First-principles data

the reaction Cu(P(CH3)3)(Cp)* → Cu(Cp)* + P(CH3)3* on Al-terminated θ-CuAl2(001) precovered with 2.7 CH3CH(CH2)CH3 per nm² (periodic surface cell of 1.83 square nanometres) was studied in harmonic transition-state theory on optB88-vdW//rev-vdW-DF2 (remark: the same calculation in rev-vdW-DF2 missed its lab check on clean surfaces' barriers; the surface itself rearranges; a bond is so stretched that an adsorbate may be little more than its pieces; the layer rearranges into a higher form than its reference, and a lower one may exist; the search may have missed a lower arrangement of the layer; may be too fast, as any rise to the separated fragments isn't counted), where its base-10 logarithm of the forward reaction rate constant in s⁻¹ at 200 °C equals 8.8, its base-10 logarithm of the forward reaction rate constant in s⁻¹ at 300 °C equals 9.5 and its base-10 logarithm of the forward reaction rate constant in s⁻¹ at 400 °C equals 10.0. the reaction Ir(C2H4)(Cp)* → Ir(Cp)* + C2H4* on Ir(100) was studied in harmonic transition-state theory on rev-vdW-DF2 (remark: this method missed its lab check on barriers; an adsorbate's ring lies on the surface, and has nearly left its metal; close to its periodic image, so may depend on the cell's size), where its base-10 logarithm of the forward reaction rate constant in s⁻¹ at 200 °C equals 2.6, its base-10 logarithm of the forward reaction rate constant in s⁻¹ at 300 °C equals 4.3 and its base-10 logarithm of the forward reaction rate constant in s⁻¹ at 400 °C equals 5.5. Within harmonic transition-state theory on r2SCAN+rVV10//rev-vdW-DF2, the fragmentation of surface-bound Al(C₂H₅)₃ into surface-bound Al(C₂H₅)₂ and C₂H₅ on RhAl(110) with Al/Rh termination and a pre-existing Rh adlayer of 15.8 atoms nm⁻² (periodic surface cell of 1.01 square nanometres) (remark: the same calculation in rev-vdW-DF2 missed its lab check on clean surfaces' barriers; an adsorbed state may be short-lived; it may split as it lands; may be too fast, as any rise to the separated fragments isn't counted) is found to have a base-10 logarithm of the forward reaction rate constant in s⁻¹ at 200 °C of 11.4, a base-10 logarithm of the forward reaction rate constant in s⁻¹ at 300 °C of 11.7 and a base-10 logarithm of the forward reaction rate constant in s⁻¹ at 400 °C of 11.8. Within harmonic transition-state theory on r2SCAN+rVV10//rev-vdW-DF2, the elementary step AlH(CH₃)₂Cl(ads) + Cu(ads) → Al(CH₃)₂Cl(ads) + CuH(ads) on η2-CuAl(001) (Al/Cu termination, axes b < c < a) (remark: the same calculation in rev-vdW-DF2 missed its lab check on barriers; the saddle is only one stage's, and another may be higher; DFT didn't follow the whole path) is found to have a common logarithm of the rate constant of the forward reaction in s⁻¹ per site, at 200 °C and unit coverages of 10.3, a common logarithm of the rate constant of the forward reaction in s⁻¹ per site, at 300 °C and unit coverages of 10.7, a common logarithm of the rate constant of the forward reaction in s⁻¹ per site, at 400 °C and unit coverages of 10.9 and a log10 of the reverse reaction rate per site in s⁻¹ at unit coverages and 300 °C of 4.8. Within harmonic transition-state theory on optB88-vdW//rev-vdW-DF2, the reaction Ti(CH3)Cl3* + Si* → Ti(CH3)Cl2* + SiCl* on Si/Ti-terminated C54-TiSi2(131) (axes a < b < c) (remark: the same calculation in rev-vdW-DF2 missed its lab check on barriers; the barrier may be too low, as DFT didn't follow the whole path) is found to have a common logarithm of the rate constant of the forward reaction in s⁻¹ per site, at 200 °C and unit coverages of 3.7, a common logarithm of the rate constant of the forward reaction in s⁻¹ per site, at 300 °C and unit coverages of 5.5, a common logarithm of the rate constant of the forward reaction in s⁻¹ per site, at 400 °C and unit coverages of 6.7 and a log10 of the reverse reaction rate per site in s⁻¹ at unit coverages and 300 °C of 5.0. Within harmonic transition-state theory on RPBE//rev-vdW-DF2, cleavage of nitrogen from surface-bound CH₂CH(CH₂)N, with CH₂CHCH₂ and N both staying adsorbed, on NiAl(100) terminated by aluminum is found to have a base-10 logarithm of the forward reaction rate constant in s⁻¹ at 200 °C of 2.0, a base-10 logarithm of the forward reaction rate constant in s⁻¹ at 300 °C of 4.1, a base-10 logarithm of the forward reaction rate constant in s⁻¹ at 400 °C of 5.5 and a log10 of the reverse reaction rate per site in s⁻¹ at unit coverages and 300 °C of 0.3. Within harmonic transition-state theory on r2SCAN+rVV10//rev-vdW-DF2, the reaction Rh(C2H4)2(acac)* → Rh(C2H4)2* + acac* on Rh(111) precovered with 11.4 Al per nm² (1.57 nm² cell, acac: acetylacetonate) (remark: the same calculation in rev-vdW-DF2 missed its lab check on clean surfaces' barriers; the surface itself rearranges; it may split as it lands; the layer has a lower arrangement that the search missed; the search may have missed a lower arrangement of the layer; the slab's lower magnetic state isn't used; may be too fast, as any rise to the separated fragments isn't counted) is found to have a base-10 logarithm of the forward reaction rate constant in s⁻¹ at 200 °C of 6.7, a base-10 logarithm of the forward reaction rate constant in s⁻¹ at 300 °C of 8.0 and a base-10 logarithm of the forward reaction rate constant in s⁻¹ at 400 °C of 8.9. the reaction HfF4* + H* → HfF3* + HF* on Hf/N-terminated HfN(100) was studied in harmonic transition-state theory on r2SCAN+rVV10//rev-vdW-DF2 (remark: the same calculation in rev-vdW-DF2 missed its lab check on barriers; a lower path, on which other bonds change too, may exist; freeing the products takes more than this barrier; a lower minimum lies just before the saddle; only an estimate, as no saddle converged; a reactant or product has no intact minimum), where its common logarithm of the rate constant of the forward reaction in s⁻¹ per site, at 200 °C and unit coverages equals -19.2, its common logarithm of the rate constant of the forward reaction in s⁻¹ per site, at 300 °C and unit coverages equals -13.4 and its common logarithm of the rate constant of the forward reaction in s⁻¹ per site, at 400 °C and unit coverages equals -9.3. Within harmonic transition-state theory on rev-vdW-DF2, the reaction Al(N(CH3)2)2(Cp)* → Al(N(CH3)2)(Cp)* + N(CH3)2* on Al-terminated RuAl(100) (remark: this method missed its lab check on barriers; an adsorbate's ring lies on the surface, and has nearly left its metal) is found to have a base-10 logarithm of the forward reaction rate constant in s⁻¹ at 200 °C of 4.7, a base-10 logarithm of the forward reaction rate constant in s⁻¹ at 300 °C of 6.2 and a base-10 logarithm of the forward reaction rate constant in s⁻¹ at 400 °C of 7.3. Within harmonic transition-state theory on optB88-vdW//rev-vdW-DF2, the reaction CCHCH₂CHCCHCH₂CO* + O* → CCHCH₂CHCCHCHCO* + OH* on the Pt(111) surface (remark: the same calculation in rev-vdW-DF2 missed its lab check on barriers) is found to have a common logarithm of the rate constant of the forward reaction in s⁻¹ per site, at 200 °C and unit coverages of 1.6, a common logarithm of the rate constant of the forward reaction in s⁻¹ per site, at 300 °C and unit coverages of 3.6, a common logarithm of the rate constant of the forward reaction in s⁻¹ per site, at 400 °C and unit coverages of 5.1 and a log10 of the reverse reaction rate per site in s⁻¹ at unit coverages and 300 °C of 2.5. the reaction HCHO* → CH2* + O* on Ru(0001) precovered with 3.1 Me-amd per nm² (1.59 nm² cell, Me-amd: N,N'-dimethylacetamidinate) was studied in harmonic transition-state theory on rev-vdW-DF2 (remark: this method missed its lab check on clean surfaces' barriers), where its base-10 logarithm of the forward reaction rate constant in s⁻¹ at 200 °C equals 3.7, its base-10 logarithm of the forward reaction rate constant in s⁻¹ at 300 °C equals 5.3, its base-10 logarithm of the forward reaction rate constant in s⁻¹ at 400 °C equals 6.5 and its log10 of the reverse reaction rate per site in s⁻¹ at unit coverages and 300 °C equals -4.7. the surface reaction Mo(cyclo[CCHCHCHCHCH])_ads → Mo_ads + cyclo[CCHCHCHCHCH]_ads on Mo(321) was studied in harmonic transition-state theory on RPBE//rev-vdW-DF2 (remark: an adsorbate's ring lies on the surface, and has nearly left its metal; the barrier may be far too high, as the path may not begin at the reactant's lowest pose), where its base-10 logarithm of the forward reaction rate constant in s⁻¹ at 200 °C equals -3.2, its base-10 logarithm of the forward reaction rate constant in s⁻¹ at 300 °C equals -0.5 and its base-10 logarithm of the forward reaction rate constant in s⁻¹ at 400 °C equals 1.5. Within harmonic transition-state theory on rev-vdW-DF2, SiH₄* → SiH₃* + H* on tetragonal MoSi₂(112), Si-terminated, 4.0 PF₃ nm⁻² precoverage (periodic surface cell of 1.24 square nanometres) (remark: this method missed its lab check on clean surfaces' barriers; the surface itself rearranges; the layer rearranges into a lower form than its reference; an adsorbed state may be short-lived; the layer has a lower arrangement that the search missed; counts from the reactant's rearranged layer; the top may be too high, as its layer is in a higher form than the reactant's; the search may have missed a lower arrangement of the layer) is found to have a base-10 logarithm of the forward reaction rate constant in s⁻¹ at 200 °C of 3.2, a base-10 logarithm of the forward reaction rate constant in s⁻¹ at 300 °C of 4.7 and a base-10 logarithm of the forward reaction rate constant in s⁻¹ at 400 °C of 5.8. Within harmonic transition-state theory on optB88-vdW//rev-vdW-DF2, dissociation of adsorbed MoF into adsorbed Mo and F on Si-terminated Mo₃Si(110) precovered with 14.8 Si per nm² (periodic surface cell of 1.35 square nanometres) (remark: the same calculation in rev-vdW-DF2 missed its lab check on clean surfaces' barriers; the surface itself rearranges; the layer has a lower arrangement that the search missed; the barrier may be too high, as the path starts above the reactants' lowest state; the saddle has no imaginary mode on a rigid slab; a lower path, on which other bonds change too, may exist) is found to have a base-10 logarithm of the forward reaction rate constant in s⁻¹ at 200 °C of 4.0, a base-10 logarithm of the forward reaction rate constant in s⁻¹ at 300 °C of 5.5 and a base-10 logarithm of the forward reaction rate constant in s⁻¹ at 400 °C of 6.5. the reaction Al(CH3)2Cl* → Al(CH3)2* + Cl* on Al-terminated γ-TiAl(110) precovered with 6.6 I per nm² (periodic surface cell of 1.37 square nanometres) was studied in harmonic transition-state theory on RPBE//rev-vdW-DF2 (remark: the surface itself rearranges; the layer rearranges into a higher form than its reference, and a lower one may exist; an adsorbed state may be short-lived; may include a further rebuilding of the surface; may be too fast, as any rise to the separated fragments isn't counted; the reactant is unbound in this method, so this means little), where its base-10 logarithm of the forward reaction rate constant in s⁻¹ at 200 °C equals 5.0, its base-10 logarithm of the forward reaction rate constant in s⁻¹ at 300 °C equals 6.2 and its base-10 logarithm of the forward reaction rate constant in s⁻¹ at 400 °C equals 7.1. the decomposition of adsorbed Ta(CH₃)₃(NH₂)Cl₂ to adsorbed Ta(CH₃)₃(NH)Cl₂ and adsorbed H on the nitrogen-terminated (10-11) face of ε-TaN was studied in harmonic transition-state theory on RPBE//rev-vdW-DF2 (remark: a bond is so stretched that an adsorbate may be little more than its pieces; a pose with a barely broken bond is lower), where its base-10 logarithm of the forward reaction rate constant in s⁻¹ at 200 °C equals -7.1, its base-10 logarithm of the forward reaction rate constant in s⁻¹ at 300 °C equals -3.5 and its base-10 logarithm of the forward reaction rate constant in s⁻¹ at 400 °C equals -0.9. Within harmonic transition-state theory on RPBE//rev-vdW-DF2, the reaction Co(tmeda)Cl2* → Co(CH3N(CH2)CH2CH2N(CH3)CH3)Cl2* + H* on Co/Si-terminated CoSi2(110) (tmeda: tetramethylethylenediamine) is found to have a base-10 logarithm of the forward reaction rate constant in s⁻¹ at 200 °C of -1.0, a base-10 logarithm of the forward reaction rate constant in s⁻¹ at 300 °C of 1.4, a base-10 logarithm of the forward reaction rate constant in s⁻¹ at 400 °C of 3.1, a log10 of the reverse reaction rate per site in s⁻¹ at unit coverages and 300 °C of -0.6 and a log10 γ at 300 °C, γ = reaction probability per gas-surface collision of -18.8. the reaction AlH2(MeCp)* → AlH2* + (MeCp)* on Al-terminated D023-ZrAl3(110) was studied in harmonic transition-state theory on rev-vdW-DF2 (remark: this method missed its lab check on barriers), where its base-10 logarithm of the forward reaction rate constant in s⁻¹ at 200 °C equals 6.8, its base-10 logarithm of the forward reaction rate constant in s⁻¹ at 300 °C equals 8.0, its base-10 logarithm of the forward reaction rate constant in s⁻¹ at 400 °C equals 8.8, its log10 of the reverse reaction rate per site in s⁻¹ at unit coverages and 300 °C equals 10.6 and its log10 γ at 300 °C, γ = reaction probability per gas-surface collision equals 0.0. the reaction Al(CH3)3Cl* → Al(CH3)3* + Cl* on W(110) was studied in harmonic transition-state theory on r2SCAN+rVV10//rev-vdW-DF2 (remark: the same calculation in rev-vdW-DF2 missed its lab check on barriers; a bond is so stretched that an adsorbate may be little more than its pieces; only an estimate, as no saddle converged; further bonds break past the saddle), where its base-10 logarithm of the forward reaction rate constant in s⁻¹ at 200 °C equals 10.0, its base-10 logarithm of the forward reaction rate constant in s⁻¹ at 300 °C equals 10.4 and its base-10 logarithm of the forward reaction rate constant in s⁻¹ at 400 °C equals 10.7. Within harmonic transition-state theory on optB88-vdW//rev-vdW-DF2, NiCl₂* → NiCl* + Cl* on Ni/Si-terminated NiSi(111) with 3.5 preadsorbed N(CH₃)₂ per nm² (periodic surface cell of 1.16 square nanometres) (remark: the same calculation in rev-vdW-DF2 missed its lab check on clean surfaces' barriers; the layer rearranges into a higher form than its reference, and a lower one may exist; it may split as it lands) is found to have a base-10 logarithm of the forward reaction rate constant in s⁻¹ at 200 °C of 7.7, a base-10 logarithm of the forward reaction rate constant in s⁻¹ at 300 °C of 8.6 and a base-10 logarithm of the forward reaction rate constant in s⁻¹ at 400 °C of 9.1. Within harmonic transition-state theory on r2SCAN+rVV10//rev-vdW-DF2, cleavage of iodine from surface-bound SiBr₃I, with SiBr₃ and I both staying adsorbed, on Mo₅Si₃(110) terminated by silicon (remark: the same calculation in rev-vdW-DF2 missed its lab check on barriers; DFT didn't follow the whole path) is found to have a base-10 logarithm of the forward reaction rate constant in s⁻¹ at 200 °C of 10.6, a base-10 logarithm of the forward reaction rate constant in s⁻¹ at 300 °C of 11.0, a base-10 logarithm of the forward reaction rate constant in s⁻¹ at 400 °C of 11.2, a log10 of the reverse reaction rate per site in s⁻¹ at unit coverages and 300 °C of -4.6 and a log10 γ at 300 °C, γ = reaction probability per gas-surface collision of -0.2. Within harmonic transition-state theory on RPBE//rev-vdW-DF2, the reaction AlH(Me-amd)* → Al(Me-amd)* + H* on Al-terminated Ni2Al3(10-11) (Me-amd: N,N'-dimethylacetamidinate) is found to have a base-10 logarithm of the forward reaction rate constant in s⁻¹ at 200 °C of 0.2, a base-10 logarithm of the forward reaction rate constant in s⁻¹ at 300 °C of 2.4, a base-10 logarithm of the forward reaction rate constant in s⁻¹ at 400 °C of 4.0 and a log10 of the reverse reaction rate per site in s⁻¹ at unit coverages and 300 °C of 5.2. Within harmonic transition-state theory on rev-vdW-DF2, the bond scission of adsorbed CH₃NCH that gives CH₃NC* and H* on nickel (111) (remark: this method missed its lab check on barriers) is found to have a base-10 logarithm of the forward reaction rate constant in s⁻¹ at 200 °C of 6.9, a base-10 logarithm of the forward reaction rate constant in s⁻¹ at 300 °C of 8.1, a base-10 logarithm of the forward reaction rate constant in s⁻¹ at 400 °C of 9.0 and a log10 of the reverse reaction rate per site in s⁻¹ at unit coverages and 300 °C of 3.8. the reaction SiHF* → SiH* + F* on Si-terminated HfSi(210) (axes b < c < a) was studied in harmonic transition-state theory on r2SCAN+rVV10//rev-vdW-DF2 (remark: the same calculation in rev-vdW-DF2 missed its lab check on barriers), where its base-10 logarithm of the forward reaction rate constant in s⁻¹ at 200 °C equals 11.1, its base-10 logarithm of the forward reaction rate constant in s⁻¹ at 300 °C equals 11.5, its base-10 logarithm of the forward reaction rate constant in s⁻¹ at 400 °C equals 11.7 and its log10 of the reverse reaction rate per site in s⁻¹ at unit coverages and 300 °C equals 9.8.